Calculated properties

Formula & Space group & Method & K0 [GPa] \\
\hline
ordered PtGe0.5Si0.5 & Pmma & DFT (PBE) & 160 \\
Fe3Co2Ni & P4/mmm & PET-OMat-S (machine-learned potential) & 164 \\